IrRh$_{2}$P$_{3}$I$_{5}$Cl (space group Cm) | MACE-MPA-0+D3(BJ) (machine-learned potential) | bulk modulus B 44 GPa
Na$_{4}$Zn (space group I4/mmm) | r2SCAN meta-GGA | bulk modulus B 10 GPa
Na$_{2}$MoO$_{2}$Se$_{2}$ (space group C2/c) | r2SCAN meta-GGA | bulk modulus B 15 GPa
NaGaSe2O8 (space group C2/m) | HSE06 hybrid DFT | bulk modulus B 37 GPa
WGeO4 (space group I41md) | DFT (PBEsol) | bulk modulus B 100 GPa
Sr$_{2}$Cu (space group Pnnm) | MACE-MPA-0 (machine-learned potential) | bulk modulus B 19 GPa
Ca$_{2}$In$_{4}$SO$_{7}$ (space group R3m) | SevenNet-0+D3(BJ) (machine-learned potential) | bulk modulus B 99 GPa
LaSn$_{2}$Sb (space group P4/mmm) | HSE06 hybrid DFT | bulk modulus B 60 GPa
Y3Ir2Pd (space group P4/mmm) | MACE-MPA-0 (machine-learned potential) | bulk modulus B 112 GPa
YLuHgO$_{2}$ (space group I4mm) | DFT (PBEsol) | bulk modulus B 85 GPa
TaIrTiAl (space group F$\bar{4}$3m) | DFT (PBEsol) (remark: not the ground state) | bulk modulus B 197 GPa
La2PtGe (space group Amm2) | DFT (PBEsol) | bulk modulus B 77 GPa
Ir$_{4}$NiPd$_{3}$Si$_{4}$ (space group I$\bar{4}$2m) | DFT (PBEsol) | bulk modulus B 222 GPa
aluminium phosphate (space group I$\bar{4}$) | DFT (PBEsol) | bulk modulus B 19 GPa; vs measured: AlPO4 (berlinite, P3121): bulk modulus 36 GPa (single crystal, isothermal, K' assumed 4, diamond anvil cell XRD)
Pb$_{3}$Si (space group Pmma) | BLYP | bulk modulus B 25 GPa
barium acetylide (space group C2/c) | DFT (PBEsol) | bulk modulus B 44 GPa